First-principles data

DFT (r2SCAN) run on ZnHg4SeTe4 (P1) finished: average distance d_avg from Hg to the 4 nearest atoms = 2.815 Å
DFT (PBEsol) run on ZnHgIn8Sb8Se2 (Cm) finished: average distance d_avg from Hg to the 4 nearest atoms = 2.827 Å, average distance d_avg from Zn to the 4 nearest atoms = 2.622 Å
DFT (r2SCAN) run on Cd2Hg2SSe3 (Amm2) finished: average distance d_avg from Hg to the 4 nearest atoms = 2.655 Å
DFT (r2SCAN) run on Zn3Hg3Se4Te2 (Cm) finished: average distance d_avg from Hg to the 4 nearest atoms = 2.727 Å, average distance d_avg from Zn to the 4 nearest atoms = 2.537 Å
DFT (r2SCAN) run on Cd2Zn2Hg2S3Se3 (Cm) finished: average distance d_avg from Hg to the 4 nearest atoms = 2.594 Å, average distance d_avg from Zn to the 4 nearest atoms = 2.442 Å
DFT (r2SCAN) run on Cd2Zn3HgS3Se3 (Cm) finished: average distance d_avg from Hg to the 4 nearest atoms = 2.602 Å, average distance d_avg from Zn to the 4 nearest atoms = 2.416 Å
DFT (PBEsol) run on ZnHgGe2P2As2 (P1) finished: average distance d_avg from Hg to the 4 nearest atoms = 2.559 Å
DFT (r2SCAN) run on Mg3HgO2S2 (C2) finished: average distance d_avg from Hg to the 4 nearest atoms = 2.446 Å, average distance d_avg from Mg to the 4 nearest atoms = 2.216 Å